Calculated properties

With PBEsol+SOC, we obtain for orthorhombic VFeAu4 in Cmmm (remark: doubtful) a density of states within about 0.4 eV of the Fermi level of 0.842 states/eV per atom, a largest spin moment on one atom of 2.680 μB and a largest orbital moment on one atom, in size of 0.045 μB.
With vdW-DF2, we obtain for orthorhombic Cu3AsS3Se in Ama2 a density of states within about 0.4 eV of the Fermi level of 0.266 states/eV per atom.
Calculations on triclinic PdPt3Si4 in P-1 with PBEsol yield a density of states within about 0.4 eV of the Fermi level of 0.245 states/eV per atom.
With PBEsol+D3, we obtain for Cu2HgSiSe2Te2 in Fmm2 a density of states within about 0.4 eV of the Fermi level of 0.201 states/eV per atom.
Calculations on monoclinic C18H8N4Se2 in C2/m with rVV10 yield a density of states within about 0.4 eV of the Fermi level of 0.161 states/eV per atom.
With mBEEF, we obtain for Ca2Ag7AuP4 in Pm (+1.2% biaxial strain in the (001) plane) a density of states within about 0.4 eV of the Fermi level of 0.147 states/eV per atom.
With HSE06, we obtain for orthorhombic AgCuZnSnTe4 in Ama2 a density of states within about 0.4 eV of the Fermi level of 0.125 states/eV per atom.
Calculations on monoclinic ordered Zr0.5Ti0.5N in C2 with BLYP yield a density of states within about 0.4 eV of the Fermi level of 0.427 states/eV per atom.
With optB88-vdW, we obtain for rhombohedral In7NSb6 in R3m a density of states within about 0.4 eV of the Fermi level of 0.151 states/eV per atom.
With HSE06, we obtain for tetragonal La3Ni2N6 in I4/mmm (remark: not the ground state; doubtful) a density of states within about 0.4 eV of the Fermi level of 0.604 states/eV per atom.
Calculations on trigonal ordered WTiS1.5Te2.5 in P3m1 with r2SCAN+rVV10 yield a density of states within about 0.4 eV of the Fermi level of 0.372 states/eV per atom.
With BEEF-vdW, we obtain for TaWV2S8 in Pmm2 (no spin) a density of states within about 0.4 eV of the Fermi level of 0.588 states/eV per atom.
With LDA, we obtain for tetragonal TaMnNiRh in I-4m2 a density of states within about 0.4 eV of the Fermi level of 0.909 states/eV per atom and a largest spin moment on one atom of 1.974 μB.
Calculations on orthorhombic ordered Sr0.5Ca0.5NbO3 in Pmn21 (+2.25% [010] uniaxial strain) with LAK yield a density of states within about 0.4 eV of the Fermi level of 0.311 states/eV per atom.
Calculations on monoclinic Ti6C3N2 in C2/m (biaxially strained by -3% in the (010) plane, cell otherwise fixed) with PBEsol yield a density of states within about 0.4 eV of the Fermi level of 0.332 states/eV per atom, an energy relative to the unstrained cell of 36.97 meV/atom and a mean in-plane stress, positive in tension of -19.82 GPa.
With r2SCAN, we obtain for cubic Hf4GaO8 in F-43m a density of states within about 0.4 eV of the Fermi level of 0.228 states/eV per atom.